Simulation summary

| crystal | space group | case | functional | formation energy [eV] |
|---|---|---|---|---|
| TiW | Fd$\bar{3}$m | neutral Ti-site vacancy, Ti-rich conditions | r2SCAN meta-GGA | 2.41 |
| RbLaSiS4 | Pnma | neutral Rb vacancy, Rb-rich | r2SCAN+rVV10 | 4.57 |